Computed values

Substitutional magnesium on the indium site in InRhIrTi (I-4m2, no. 119) (1 out of 8) was studied in PBEsol, where its ΔE_sub equals -0.2 eV.

PbFCl-type CeOCl was studied in r²SCAN, where its magnetic moment equals 0.3 μ_B/atom.